Simulation summary

According to GGA-PBE, In3P2As [Imm2] (+4.5% uniaxial strain along [100]) has a strain energy of 12.29 meV per atom and a σ_uniaxial (tensile > 0) of 3.158 GPa.

At the SevenNet-l3i5 (machine-learned potential) level, ZrMoN2 [P-6] shows a heat of formation of -0.83 eV atom⁻¹.

At the GGA-PBEsol level, GaZn2Tb [Fm-3m, No. 225] shows a net magnetic moment μ of 1.42 μB/atom.

According to PET-OMAD-S+D3(BJ) (machine-learned potential), wurtzite InSb [P63mc, No. 186] ((11-20) plane strained biaxially by +3.6%) has a lowest optical-branch frequency at the BZ center (negative for an imaginary mode) of 29.42 cm^-1.